First-principles data

DFT-PBEsol run on In2GaP3 (space group No. 146) finished: computed widest gap near the Fermi level = 0.678 eV, computed gap between filled and empty levels = 0.678 eV
DD-RSH-CAM run on LiNbO3-type zinc metastannate, Ir substitutional on Sn, 1 in 8 finished: computed widest gap near the Fermi level = 3.451 eV, computed gap between filled and empty levels = 3.451 eV, net spin moment of the cell = 1 μB, largest spin moment on one atom = 0.682 μB; vs expt.: undoped ZnSnO3 (R3c): band gap 3.4 eV
hybrid DFT (HSE06) run on Al2B3N5 (space group No. 119), Ga substitutional on B (site 2 of 2), 6.67% Ga finished: computed widest gap near the Fermi level = 3.835 eV, computed gap between filled and empty levels = 3.835 eV
r2SCAN0 run on Sc3InGaN5 (space group No. 44) finished: computed widest gap near the Fermi level = 3.132 eV, computed gap between filled and empty levels = 3.132 eV
DFT-PBEsol run on SiO2 (space group C2), V substituting for Si (site 4 of 4), 25% V finished: computed widest gap near the Fermi level = 3.182 eV, computed gap between filled and empty levels = 0.114 eV; vs expt.: undoped SiO2 (amorphous, fused silica): band gap 9.0 eV (298 K)
DFT (LDA) run on In2GaAlN4 (space group No. 111), Pb substitutional on Ga, 1 in 4 finished: computed widest gap near the Fermi level = 0.798 eV, computed gap between filled and empty levels = 0.000 eV
LC-ωPBE run on Rb2GeF6 (space group P63mc), neutral Rb interstitial, 36-atom cell finished: computed widest gap near the Fermi level = 6.872 eV, computed gap between filled and empty levels = 4.085 eV, largest spin moment on one atom = 0.297 μB
PBEsol+D3 run on Mg3Zn4Se7 (space group No. 160), Al substitutional on Zn (site 3 of 4), 25% Al finished: computed widest gap near the Fermi level = 1.271 eV, computed gap between filled and empty levels = 0.000 eV